Computed values

Formula & Method & Remark & Ti-N bond length in the transition state (breaking bond) [angstrom] & net Bader charge of the adsorbate at the transition state [e] & ZPE correction to E$_{a}$,fwd [eV] \\
\hline
splitting of Ti(NH)Cl* into TiCl* + NH* on the mixed nitrogen/titanium-terminated TiN(100) surface & rev-vdW-DF2 & the saddle has no imaginary mode on a rigid slab & 4.25 & -0.56 & -0.02 \\